Computed values

| Crystal | Space group | Method | Result |
|---|---|---|---|
| CrFeBr6 | R3, rhombohedral | r2SCAN+rVV10 | mass density 4.55 g/cc; energy above the convex hull of competing phases -2 meV/atom; cohesive energy Ec 3.07 eV per atom |
| BiPbRh2 | P-6m2, hexagonal | DFT-r2SCAN | K0 127 GPa |